{"formula": "CH3CH2CHC* → CH3CHCHC* + H* on Ir(211)", "xc": "optB88-vdW//rev-vdW-DF2", "remark": "the same calculation in rev-vdW-DF2 missed its lab check", "activation energy (E_a) relative to the adsorbed reactant state [eV]": 0.65}
{"formula": "N2H4(ads) → NH2NH(ads) + H(ads) on acetylacetonate-covered Rh(111) (1.3 ligands/nm²)", "case": "1.57 nm² cell, acac: acetylacetonate", "xc": "optB88-vdW//rev-vdW-DF2", "remark": "the same calculation in rev-vdW-DF2 missed its lab check on clean surfaces' barriers", "activation energy (E_a) relative to the adsorbed reactant state [eV]": 0.98, "reverse barrier referenced to the products adsorbed separately [eV]": 1.14}
{"formula": "the reaction SiFI* → SiI* + F* on Ni/Si-terminated NiSi(010) (axes b < a < c)", "xc": "RPBE//rev-vdW-DF2", "remark": "a much lower path may exist", "activation energy (E_a) relative to the adsorbed reactant state [eV]": 1.05}
{"formula": "the reaction CH2CH(C)C(CCH)CHC* → CH2CHC(CCH)CHC* + C* on Ru(10-15)", "xc": "RPBE//rev-vdW-DF2", "activation energy (E_a) relative to the adsorbed reactant state [eV]": 0.25}
{"formula": "splitting of surface-bound NH into adsorbed hydrogen and nitrogen atoms on Mo(111)", "xc": "RPBE//rev-vdW-DF2", "activation energy (E_a) relative to the adsorbed reactant state [eV]": 0.75}
{"formula": "C2H5(ads) → CH3CH(ads) + H(ads) on Si-terminated PtSi(011) (axes b < a < c)", "xc": "optB88-vdW//rev-vdW-DF2", "remark": "the same calculation in rev-vdW-DF2 missed its lab check", "activation energy (E_a) relative to the adsorbed reactant state [eV]": 1.85}
{"formula": "the reaction CH3C(CH)CH2* → CH3CCH2* + CH* on N/Ti-terminated TiN(100)", "xc": "r2SCAN+rVV10//rev-vdW-DF2", "remark": "the same calculation in rev-vdW-DF2 missed its lab check", "activation energy (E_a) relative to the adsorbed reactant state [eV]": 1.91}
{"formula": "reaction Al(CH3CH(CH2)CH3)2(N(CH3)2)* → Al(CH3CH(CH2)CH3)(N(CH3)2)* + CH3CH(CH2)CH3* on Al-terminated Al3Ti(110)", "xc": "optB88-vdW//rev-vdW-DF2", "remark": "the same calculation in rev-vdW-DF2 missed its lab check", "activation energy (E_a) relative to the adsorbed reactant state [eV]": 0.10, "apparent activation energy relative to the gas-phase reactant [eV]": -1.86}
{"formula": "surface decomposition of CHNH2* to CHNH* + H* on the Si termination of TaSi2(10-12)", "xc": "r2SCAN+rVV10//rev-vdW-DF2", "remark": "the same calculation in rev-vdW-DF2 missed its lab check; the surface itself rearranges", "activation energy (E_a) relative to the adsorbed reactant state [eV]": 1.08}
{"formula": "the reaction Zn(N(CH3)2)* → Zn* + N(CH3)2* on W(110)", "xc": "RPBE//rev-vdW-DF2", "activation energy (E_a) relative to the adsorbed reactant state [eV]": 0.05}
{"formula": "surface decomposition of SiCl2F* to SiClF* + Cl* on the Si termination of NiSi2(111)", "xc": "optB88-vdW//rev-vdW-DF2", "remark": "the same calculation in rev-vdW-DF2 missed its lab check", "activation energy (E_a) relative to the adsorbed reactant state [eV]": 0.87}
{"formula": "the reaction SiCl2* → SiCl* + Cl* on Si-terminated tetragonal MoSi2(112)", "xc": "optB88-vdW//rev-vdW-DF2", "remark": "the same calculation in rev-vdW-DF2 missed its lab check", "activation energy (E_a) relative to the adsorbed reactant state [eV]": 0.32, "apparent activation energy relative to the gas-phase reactant [eV]": -1.79}
{"formula": "B–O bond scission in BO* to give B* and O* on CsCl-structured RuSi(110) with mixed Ru/Si termination", "xc": "r2SCAN+rVV10//rev-vdW-DF2", "remark": "the same calculation in rev-vdW-DF2 missed its lab check; the surface itself rearranges", "activation energy (E_a) relative to the adsorbed reactant state [eV]": 2.27}
{"formula": "elementary step SiBr2I2* + * → SiBrI2* + Br* on C54-TiSi2(111) with Si termination", "xc": "RPBE//rev-vdW-DF2", "remark": "the path may rise further; only an estimate, as no saddle converged; further bonds break past the saddle; the reactant is unbound in this method, so this means little", "activation energy (E_a) relative to the adsorbed reactant state [eV]": 0.49}
{"formula": "splitting of adsorbed NH2NH into adsorbed NH2N and one hydrogen adatom on the nitrogen-terminated (10-11) plane of epsilon-phase TaN", "xc": "optB88-vdW//rev-vdW-DF2", "remark": "the same calculation in rev-vdW-DF2 missed its lab check", "activation energy (E_a) relative to the adsorbed reactant state [eV]": 0.89}
{"formula": "surface reaction SiHI* → SiI* + H* on the Ni-terminated δ-Ni2Si(100) surface (axes b < a < c)", "xc": "optB88-vdW//rev-vdW-DF2", "remark": "the same calculation in rev-vdW-DF2 missed its lab check", "activation energy (E_a) relative to the adsorbed reactant state [eV]": 0.23}